DFT results

1. the L12 Al3Sc(111) / 4 atomic planes of hcp Ti(0001) / L12 Al3Sc(111) junction, listed from the bottom up, matched at 1:4:1 surface cells, strained by up to 1%, close-packed rows parallel, the two leads aligned: RPBE (remark: the same calculation in r2SCAN missed its lab check; an idealized interface) adhesion energy Wad between the Ti film and the top Al3Sc 2.94 J m-2
2. gas-phase reaction Al(N(CH3)2)2Cp → Al(N(CH3)2)(CH3N)Cp + CH3: r2SCAN+rVV10//PBE0-D3(BJ) (remark: not checked against measurements) enthalpy of reaction at 298 K 311.0 kJ/mol
3. 4H-silicon carbide in P63mc, #186, W substituting for Si, 4H polytype, charge 0, spin 1, on the quasi-cubic site of Si, about C3v symmetry, nucleus: Si with 4 C at 1.87 to 1.91 Å, 3.03 Å from the atom with the most spin, mean of 3 alike: DD-PBE0 on HSE06 geometries (remark: the isotropic part lacks core polarization) isotropic ²⁹Si hyperfine parameter A_iso -35.8 MHz, silicon-29 dipolar hyperfine coupling constant (A∥ − A_iso)/2 -1.46 MHz
4. product-side complex on the gas-phase ligand-exchange pathway from RuOF4 + AlCl3 to RuOClF3 + AlCl2F, 2S+1 = 1: ωB97X-D3(BJ) Ru–F separation for the bond that undergoes scission in the reaction 2.17 angstrom, MBO of the Ru–F bond that breaks in the reaction 0.35, Al–Cl separation for the bond that undergoes scission in the reaction 3.60 angstrom, MBO of the Al–Cl bond that breaks in the reaction 0.00, ruthenium–chlorine distance for the bond that the reaction forms 2.22 angstrom, Mayer bond index of the Ru-Cl bond that the reaction creates 1.13
5. gaseous PbCl, name: lead monochloride: binary-encounter-Bethe (BEB) theory on Hartree-Fock orbitals with an ωB97M-V threshold (remark: not checked against measurements; too low, as an outer core shell is left out) electron-impact total ionization cross section (TICS) at 50 eV 7.96 Å², electron-impact total ionization cross section (TICS) at 70 eV 7.81 Å², electron-impact total ionization cross section (TICS) at 100 eV 7.13 Å², electron-impact total ionization cross section (TICS) at 200 eV 5.18 Å², electron-impact total ionization cross section (TICS) at 500 eV 2.83 Å², electron-impact total ionization cross section (TICS) at 1000 eV 1.67 Å²
6. aqueous oxidation of the Ge-H bond of GeH(GeH3)2-H (a cluster model of germanium) by H2O2 with HF, extra explicit H2O: 3, etchant: 1 M and preassociated, oxidation: single-step: ωB97M-V/SMD//B3LYP-D4 (remark: this method missed its lab check) G(reactant complex) − G(separated reactants) at 25 °C 23.1 kJ/mol, ΔG(separated reactants → product complex) at 25 °C -353.3 kJ/mol
7. tetragonal Re2Al in I4/mmm, #139, Al_Re–V_Re defect complex: DFT (r2SCAN) (remark: this method missed its lab check on diffusion in compounds; uses lower magnetic states in which it wasn't relaxed) effective formation energy at 300 °C and exact stoichiometry 3.07 eV
8. gaseous Bi(NH2)2, name: diamidobismuth: ωB97M-V without VV10//ωB97X-D3(BJ) (remark: not checked against measurements) static isotropic electronic polarizability α_iso 10.3 Å³